## CoBe4Si (F-43m), (110) surface
RPBE results
remark: on (110), O next to Be, H to Be and Co
DFT-RPBE H2O dissociation barrier relative to the adsorbed molecule: 0.41 eV
RPBE transition-state energy for H2O dissociation: -0.43 eV
RPBE energy of H2O fragments coadsorbed on neighboring sites: -1.50 eV

## HfTi12 (P63/m), (0001) surface
RPBE results
remark: on (0001), next to Hf
DFT-RPBE H2O dissociation barrier relative to the adsorbed molecule: 0.33 eV
RPBE transition-state energy for H2O dissociation: -0.35 eV